A neutral Ce vacancy in CeAgAs2 (space group P4/nmm) (32-atom cell, from the pure elements) was studied in PET-OMat-S (machine-learned potential), where its defect formation enthalpy ΔHf equals 4.12 eV.
Sc₄AsSe₄ (space group I4/m) was studied in vdW-DF-cx, where its near-Fermi-level density of states (DOS, window half-width ≈ 0.2 eV) equals 0.302 states/eV per atom.
Within DFT-r2SCAN, a (10-10)-oriented surface of Y₃Ir₂AgIn₃ (space group P-62m) (6.6 Å thick layer) is found to have a γ_surf of 1.38 J/m2.
A (11-20)-oriented surface of In₃Te (space group R-3m) (8.2 Å thick layer) was studied in r2SCAN+SOC, where its E_vac − EF equals 4.00 eV.
Within DFT-r2SCAN, InGaCuO₄ (space group Cm) is found to have a magnetic moment per atom of 0.14 μB per atom.
Within DFT-r2SCAN, In₂AlN₂As (space group P3m1) is found to have a near-Fermi-level density of states (DOS, window half-width ≈ 0.4 eV) of 0.075 states/eV per atom.
Within DFT-HSE06, MgZr₃Sc₃Sn (space group Pm) is found to have a volume of 22.9 Å3/atom.
Within DFT-HSE06, a (110)-oriented surface of Zr₃TiMo₂N₆ (space group C2/m) (8.9 Å thick layer) (remark: doubtful: it includes the strain energy of another functional's geometry) is found to have a γ_surf of 1.37 J/m2.
Within PBE0, a neutral silver vacancy (VAg) (site 2 of 2) in Sc₃PdAg₃O₈ (space group C2/m) (30-atom supercell) is found to have a calculated ε(lowest unoccupied) − ε(highest occupied) of 0.000 eV, a net magnetic moment of the simulation cell (spin only) of 1 μB and a largest local spin magnetic moment μ_spin of 0.165 μB.
HfZrSe₄ (space group P2/m) was studied in PET-MAD-S 1.6+D3(BJ) (machine-learned potential), where its Hill shear modulus equals 19.64 GPa, its Hill-averaged Young's modulus equals 49.50 GPa, its ZrSe₂–HfSe₂ mixing energy (R-3m endmembers as reference) equals -0.006 meV per atom and its ν_VRH equals 0.261.
Within DFT-HSE06, a (100)-oriented surface of HfZrMo (space group I4mm) (5.0 Å thick layer) is found to have an E_vac − EF of 3.36 eV.
A substitutional silicon impurity at the antimony site (SiSb) in BaZn₂Sb₂ (space group I4/mmm) (1/10 substitution) was studied in DFT-HSE06, where its near-Fermi-level density of states (DOS, window half-width ≈ 0.4 eV) equals 0.220 states/eV per atom.
A 2D sheet of molybdenum dichloride dioxide was studied in DFT-PBEsol, where its E_vac − E_VBM equals 8.02 eV.
Within HISS, a neutral Ni vacancy (site 3 of 5) in MnNi14As (space group P4/mmm) (32-atom cell) is found to have a net magnetic moment of the simulation cell (spin only) of 29.16 μB and a largest local spin magnetic moment μ_spin of 4.065 μB.
Within DFT-r2SCAN, a substitutional silicon impurity at the carbon site (SiC) in Nb₃Al₂C (space group P4₁32) (1/4 substitution) is found to have a unit-cell parameter a of 7.204 Å, an average bond length at the dopant site (6 nearest neighbors) of 2.441 Å and a change in cell volume per atom of 4.668 %.
BaCuAs (space group I41md) was studied in DFT-HSE06, where its electron band mass equals 0.13 m_e.
Within WC, a (10-10)-oriented surface of Zr₂V₃Pt (space group P6₃/mmc) (13.2 Å thick layer) is found to have a calculated bandgap energy of 0.00 eV.
Within DFT-PBEsol, the (100) surface of Ca4Pd2N (space group I4/mmm) (11.7 Å film) is found to have an average nearest-neighbor distance ⟨dNN⟩ of 2.517 Å, a distance between the top and bottom atomic planes of the slab of 9.704 Å and a smallest interatomic separation of 2.294 Å.
A (11-20)-oriented surface of FeCoPt (space group P-6m2) (10.2 Å thick layer) was studied in SevenNet-l3i5 (machine-learned potential), where its γ_surf equals 2.48 J/m2.
Li substituting for Ag in AgAl6 (space group R-3m) (1 in 4) was studied in DFT-PBEsol, where its near-Fermi-level density of states (DOS, window half-width ≈ 0.4 eV) equals 0.347 states/eV per atom.
Within PET-MAD-S 1.6 (machine-learned potential), a substitutional hafnium impurity at the scandium site (HfSc) in Sc₄RuIr₃ (space group I4/mmm) (1/16 substitution) is found to have a ΔE_sub of -0.32 eV.
Sr₂Ca₂Mg₂P₂BiSb (space group Cm) was studied in SevenNet-l3i5 (machine-learned potential), where its heat of formation equals -0.95 eV per atom.
Within DFT-PBEsol, a substitutional tin impurity at the aluminum site (SnAl) in Mg₃Zn₈Al (space group R3m) (1/4 substitution) is found to have a ΔE_sub of 0.06 eV.
Within DFT-PBEsol, a substitutional yttrium impurity at the scandium site (YSc) in ScZr₄N₄ (space group I4/m) (1/4 substitution) is found to have a ΔE_sub of 0.53 eV.